crystal & symmetry & theory & formation energy per atom [eV/atom] \\
\hline
tetragonal B1 C4 Y1 & I4$_{1}$/amd, tetragonal & r²SCAN & -0.01 \\